DFT results

With r2SCAN, we obtain for Co<sub>2</sub>CuGe<sub>2</sub> in P-6m2, hexagonal an area of the smallest interface cell matching the InP(001) substrate to within 2% of 70 Å² and an ε<sub>misfit</sub> on InP(001) (best simple lattice match) of 5.7 %.